gaseous Hf(NHMe)(NMe2)3, name: tris(dimethylamido)(methylamido)hafnium | PBE0-D3(BJ)//ωB97X-D3(BJ) (remark: not checked against measurements) | first vertical ionization energy 7.09 eV | first adiabatic ionization energy 6.75 eV
gaseous SiF3(OtBu), name: (tert-butoxy)trifluorosilane | CCSD(T)//ωB97X-D3(BJ) (remark: not checked against measurements) | first vertical ionization energy 11.42 eV | first adiabatic ionization energy 10.30 eV | adiabatic electron affinity (optimised anion fragmented but still loosely held together) 0.14 eV | vertical photodetachment energy of the anion (loosely associated fragments) 3.37 eV